According to r2SCAN, Ba₂CuP₂Pd (space group #187) has an a-axis lattice constant of 4.201 Å, a c of 9.382 Å, a ρ of 5.866 g cm⁻³, an average nearest-neighbor distance of 2.741 Å and a shortest nearest-neighbor distance of 2.425 Å. According to r2SCAN, C_N (4-fold site) in LaN₂OTa (space group #42) (1 in every 12 substituted) has an a-axis lattice constant of 7.942 Å, a lattice parameter b of 8.203 Å, a c of 8.175 Å, an average nearest-neighbor distance at the 2-coordinate dopant site of 2.116 Å and a lattice volume change on a per-atom basis of 0.671 %. At the PBEsol level, Ta_Yb (3-fold site) in CdCu₂Yb₅ (space group #69) (1 in every 20 substituted) shows an a-axis lattice constant of 10.66 Å, a lattice parameter b of 10.70 Å, a c of 13.55 Å, an average nearest-neighbor distance at the 3-coordinate dopant site of 2.624 Å and a lattice volume change on a per-atom basis of -2.634 %. At the HSE06+D3 level, Au₃O₆Tl (space group #12) shows an a-axis lattice constant of 10.62 Å, a lattice parameter b of 6.703 Å, a c of 4.104 Å, a ρ of 10.39 g cm⁻³, an average nearest-neighbor distance of 2.000 Å and an interaxial angle β in the conventional cell of 102.9 degrees. At the r2SCAN level, In_Ge in CaCo₂GeSi (space group #107) (In doping level: 20%) shows an a-axis lattice constant of 3.927 Å, a c of 10.20 Å, an average nearest-neighbor distance at the 4-coordinate dopant site of 2.494 Å and a lattice volume change on a per-atom basis of 2.591 %. At the r2SCAN level, BaCuPS₄ (space group #82) shows an a-axis lattice constant of 6.803 Å and a c of 7.948 Å. At the r2SCAN level, Br_O (site 4 of 4) in Ga₄O₇Sr (space group #15) (1 in every 14 substituted) shows an a-axis lattice constant of 13.86 Å, a lattice parameter b of 9.423 Å, a c of 5.735 Å, an average nearest-neighbor distance at the 3-coordinate dopant site of 2.703 Å and a lattice volume change on a per-atom basis of 4.571 %. At the PBEsol level, Ni₇W (space group #187) shows an a-axis lattice constant of 4.996 Å and a c of 4.054 Å. According to PBEsol, ErAgSi (space group P-62m) has an a-axis lattice constant of 6.911 Å, a c of 4.176 Å, a ρ of 8.744 g cm⁻³, an average nearest-neighbor distance of 2.745 Å and a shortest nearest-neighbor distance of 2.652 Å. At the PBEsol level, S_N (4-fold site) in hexagonal uranium sesquinitride (1 in every 18 substituted) shows an a-axis lattice constant of 3.708 Å, a c of 5.677 Å, an average nearest-neighbor distance at the 4-coordinate dopant site of 2.477 Å and a lattice volume change on a per-atom basis of 2.874 %. At the r2SCAN level, Ba substituting for Sr in Sr2CaPd4In3 (space group C222) (1 in 6) shows an a-axis lattice constant of 6.681 Å, a lattice parameter b of 6.730 Å, a c of 10.97 Å, an average nearest-neighbor distance at the 17-coordinate dopant site of 3.652 Å and a lattice volume change on a per-atom basis of 0.800 %. According to r2SCAN, Mg5Pd4In4 (space group P-1) has an a-axis lattice constant of 3.456 Å, a lattice parameter b of 8.793 Å and a c of 8.793 Å. At the r2SCAN level, Hf₂IrTa (space group #123) shows an a-axis lattice constant of 3.265 Å, a c of 6.956 Å, a ρ of 16.35 g cm⁻³, an average nearest-neighbor distance of 2.860 Å and a shortest nearest-neighbor distance of 2.828 Å. According to rVV10, Bi₈Se₃ (space group #12) has an a-axis lattice constant of 7.738 Å, a lattice parameter b of 4.455 Å and a c of 21.66 Å. At the r2SCAN level, B_O in tetragonal barium peroxide (1 in every 16 substituted) shows an a-axis lattice constant of 3.879 Å, a c of 6.857 Å, a mean nearest-neighbor distance dNN of the dopant site of 1.294 Å and a lattice volume change on a per-atom basis of 3.658 %. According to PBEsol, Zn_Ni in Al₄MnNi₂ (space group #166) (1 in every 8 substituted) has an a-axis lattice constant of 4.053 Å, a c of 19.62 Å, an average nearest-neighbor distance at the 11-coordinate dopant site of 2.630 Å and a lattice volume change on a per-atom basis of 1.231 %.